DFT results

rhombohedral In1 Mg2 Pd3 (space group R-3m, no. 166)
functional: MS-B86bl
density of states within about 0.2 eV of the Fermi energy: 0.344 states/eV per atom

hexagonal Au3 Ga2 Sr1 (space group P6/mmm, no. 191)
functional: DFT-r2SCAN
density of states within about 0.2 eV of the Fermi energy: 0.425 states/eV per atom
direction-averaged ω_p: 5.817 eV
free-carrier plasma energy in the ab plane: 4.627 eV
intraband plasma frequency ω_p (E ∥ c): 7.660 eV
⟨ρλ⟩ (orientational average): 13.14 10⁻¹⁶ Ω m²
resistivity–mean free path product in the basal plane: 16.34 10⁻¹⁶ Ω m²